First-principles data

r²SCAN+rVV10 run on Ge(111) [Fd-3m] covered by HgF2(111) [Fm-3m] finished: work of separation = 1.70 J/m², shortest distance across = 1.80 Å, interface dipole = 1.80 eV
r²SCAN+rVV10 run on WSe2(0001) [P63/mmc] covered by Ba5Ta4O15(0001) [P-3m1] finished: work of separation = 0.385 J/m², shortest distance across = 3.44 Å, interface dipole = -0.547 eV
r²SCAN+rVV10 run on LaSn3(100) [Pm-3m] covered by NbN(100) [Fm-3m] finished: work of separation = 1.34 J/m², shortest distance across = 2.60 Å, contact potential = -0.144 eV
r²SCAN+rVV10 run on TaN(100) [Fm-3m] covered by Pd3Te2(010) [Cmcm] finished: work of separation = 1.70 J/m², shortest distance across = 2.58 Å, contact potential = 1.72 eV
r²SCAN+rVV10 run on C(0001) [P63/mmc] covered by PtSi(101) [Pnma] finished: work of separation = 0.431 J/m², shortest distance across = 3.36 Å, contact potential = 0.822 eV
r²SCAN+rVV10 run on InAs(110) [F-43m] covered by TaC(100) [Fm-3m], lattice match 2 (remark: this method failed a lab check: work of separation) finished: work of separation = 0.816 J/m²
r²SCAN+rVV10 run on P6/mmm ThNi2(10-11) on F-43m GaN(110) (remark: this method failed a lab check: work of separation) finished: work of separation = 2.59 J/m²
r²SCAN+rVV10 run on PbBrF(001) [P4/nmm] covered by SrBi2O4(100) [C2/m] finished: work of separation = 0.259 J/m², shortest distance across = 3.63 Å, interface dipole = -0.0999 eV
r²SCAN+rVV10 run on Ca3SiO(110) [Pnma] covered by YOF(01-12) [R-3m], lattice match 2 finished: work of separation = 0.823 J/m², shortest distance across = 2.19 Å, interface dipole = -0.203 eV
r²SCAN+rVV10 run on Sn(100) on top of δ-MoN-structured MoN(10−10) finished: work of separation = 1.14 J/m², work of adhesion (at most twice the metal's surface energy) = 1.14 J/m², contact angle = 22.0 degrees, spacing = 2.12 Å
r²SCAN+rVV10 run on Ia-3 Y2O3(110) on Fd-3m Si(110) finished: work of separation = 2.04 J/m², shortest distance across = 1.71 Å, interface dipole = -3.42 eV
r²SCAN+rVV10 run on CuMnAs(110) [P4/nmm] covered by YSi2(10-11) [P6/mmm] finished: work of separation = 1.80 J/m², shortest distance across = 2.29 Å, contact potential = -0.0479 eV
r²SCAN+rVV10 run on Y2MoO6(010) [C2/c] covered by Ga2O3(01-12) [R-3c] finished: work of separation = 1.96 J/m², shortest distance across = 1.83 Å, interface dipole = -0.0168 eV
r²SCAN+rVV10 run on Ca2PI(0001) [R-3m] covered by YGe(001) [Cmcm] (remark: this method failed a lab check: work of separation) finished: work of separation = 0.369 J/m²
r²SCAN+rVV10 run on GdNbO4(010) [C2/c] covered by ZnS(110) [F-43m] finished: work of separation = 0.554 J/m², shortest distance across = 2.06 Å, interface dipole = 0.756 eV
r²SCAN+rVV10 run on Ca2Si(011) [Pnma] covered by Cr2AlC(0001) [P63/mmc] (remark: this method failed a lab check: work of separation) finished: work of separation = 2.37 J/m²